DFT results

W3MoO12 (I4mm), +0.8% uniaxial strain along [001]
functional: r²SCAN
average lateral strain: -0.125 %

tetragonal TiZrHf2O8 (No. 121), +1% [110] uniaxial strain
functional: r²SCAN
average lateral strain: -0.541 %

hexagonal Ga2SeS (No. 187), +1% [1-100] uniaxial strain
functional: PBE+D3(BJ)
average lateral strain: -0.226 %

rhombohedral Zr3HfN4 (No. 166), -2.25% [0001] uniaxial strain
functional: PBEsol
average lateral strain: 0.698 %

SnReS4 (P-6m2), +1.5% uniaxial strain along [1-100]
functional: PBE+D3(BJ)
average lateral strain: -0.503 %

trigonal MoNbCN (No. 156), +3% [1-100] uniaxial strain
functional: PBEsol
average lateral strain: -0.784 %

rhombohedral Ge2Bi2Te5 (No. 160), -1% [1-100] uniaxial strain
functional: rev-vdW-DF2
average lateral strain: 0.285 %

hexagonal ScGa2N3 (No. 186), +2.4% [11-20] uniaxial strain
functional: PBE
average lateral strain: -0.680 %

rhombohedral Cd2STe (No. 160), +3% [1-100] uniaxial strain
functional: PBEsol
average lateral strain: -1.024 %

tetragonal Ti2BaSb2S (No. 123), +1.6% [001] uniaxial strain
functional: PBEsol
average lateral strain: -0.316 %

BaSr2Ti3O9 (P4/mmm), -1.5% uniaxial strain along [110]
functional: PBEsol
average lateral strain: 0.369 %

rhombohedral AlInSc3N5 (No. 160), -2% [1-100] uniaxial strain
functional: PBE
average lateral strain: 0.501 %

tetragonal ZnCd2Te3 (No. 119), -3% [001] uniaxial strain
functional: PBEsol
average lateral strain: 1.213 %

trigonal Si6GeC5 (No. 157), +3% [11-20] uniaxial strain
functional: r²SCAN
average lateral strain: -0.388 %

rhombohedral GaInSSe (No. 160), +3% [11-20] uniaxial strain
functional: r2SCAN+D3(BJ)
average lateral strain: -0.841 %

tetragonal Ti2La3N3O4 (No. 119), -1% [001] uniaxial strain
functional: PBEsol
average lateral strain: 0.305 %

Ba3TaTi2O9 (P4/mmm), -1.5% uniaxial strain along [110]
functional: PBE
average lateral strain: 0.413 %

rhombohedral ZnMo3Ta3Ge (No. 146), +2.4% [0001] uniaxial strain
functional: PBE
average lateral strain: -0.778 %

hexagonal Sn6SiO8 (No. 186), +0.5% [0001] uniaxial strain
functional: PBE
average lateral strain: -0.087 %

hexagonal SnNaN (No. 186), -1% [0001] uniaxial strain
functional: PBEsol
average lateral strain: 0.089 %

wurtzite gallium phosphide, +0.8% [11-20] uniaxial strain
functional: PBEsol
average lateral strain: -0.174 %

rhombohedral CdPbSeTe (No. 160), -1.5% [11-20] uniaxial strain
functional: r²SCAN
average lateral strain: 0.520 %

tetragonal Hf2SrBaO6 (No. 123), +1% [001] uniaxial strain
functional: PBEsol
average lateral strain: -0.179 %

LuTaO4 (P2/c), -1.5% uniaxial strain along [100]
functional: PBE
average lateral strain: 0.713 %